First-principles data

BaCd2SbBi in No. 156; SevenNet-l3i5 (machine-learned potential); lowest zone-centre optic mode frequency (negative when imaginary) 29.17 cm⁻¹
ordered Hg0.2Zn0.8S in No. 160, Cl_S (site 3 of 5), 6.67% Cl substitution; DFT-PBEsol; unit cell dimension a 3.859 Å; length of lattice vector c 48.39 Å; average bond length at the dopant site (4 nearest neighbors) 2.593 Å; atomic volume change ΔΩ/Ω0 2.052 %